Simulation summary

| compound | method | remark | W_sep [J/m²] |
|---|---|---|---|
| the Σ11 (554)/(-1-18)[1-10] asymmetric tilt grain boundary in fcc Al | RPBE | not checked against measurements | 1.34 |
| (41-51) twin boundary in WC-type TaN | RPBE | not checked against measurements; a lower structure may exist | 2.32 |